{"formula": "Ge5Si3", "sg": "P1", "case": "As substituting for Si (site 3 of 3), 1 in 12", "xc": "PET-OMAD-S (machine-learned potential)", "substitution energy [eV]": 0.40}
{"formula": "delafossite AlCuO2", "sg": "R-3m, #166", "case": "substitutional Mn impurity at the Cu site, 1-in-7 replacement", "xc": "DFT (r2SCAN)", "substitution energy [eV]": -0.23}
{"formula": "zinc-blende CdSe", "sg": "F-43m, #216", "case": "substitutional Cl impurity at the Se site, 1-in-16 replacement", "xc": "MACE-MPA-0 (machine-learned potential)", "substitution energy [eV]": -0.07}
{"formula": "ZrSiS", "sg": "P4/nmm, #129", "case": "substitutional O impurity at the S site, 1-in-8 replacement", "xc": "MACE-MPA-0 (machine-learned potential)", "substitution energy [eV]": -0.77}
{"formula": "TiHfC2", "sg": "P4/mmm, #123", "case": "substitutional W impurity at the Ti site, 1-in-8 replacement", "xc": "MACE-MPA-0 (machine-learned potential)", "substitution energy [eV]": 1.29}
{"formula": "Cu3Au-type Rh3Hf", "case": "substitutional Zr impurity at the Hf site, 1-in-8 replacement", "xc": "DFT (PBEsol)", "remark": "doubtful: it includes the strain energy of another functional's geometry", "substitution energy [eV]": 0.20}
{"formula": "Ga7P6As", "sg": "Cm", "case": "Al substituting for Ga (site 2 of 4), 1 in 14", "xc": "SCAN", "remark": "doubtful: it includes the strain energy of another functional's geometry", "substitution energy [eV]": -0.61}
{"formula": "CdAl2S4", "sg": "I-4", "case": "Mg substituting for Al (site 1 of 2), 1 in 10", "xc": "PET-OMat-S (machine-learned potential)", "substitution energy [eV]": 0.70}